DFT-PBE predicts that the (11$\bar{2}$0) face of ordered InAs$_{0.5}$Sb$_{0.5}$ (R$\bar{3}$m) (4.1-Å-thick slab) has a density of states N(E) averaged over approximately E$_F$ ± 0.2 eV of 0.337 states/eV per atom.